DFT results

HSE06 predicts that orthorhombic CsAgBr2 (space group No. 63) has a calculated minimum direct energy gap of 3.78 eV.
HSE06 gives CsRbO (space group Pnma) a calculated minimum direct energy gap of 2.61 eV.
HSE06 predicts that monoclinic K2Ag2GeSe4 (space group No. 13) has a calculated minimum direct energy gap of 2.04 eV.
HSE06 predicts that monoclinic BaHg(CO3)2 (space group No. 14) has a calculated minimum direct energy gap of 5.00 eV.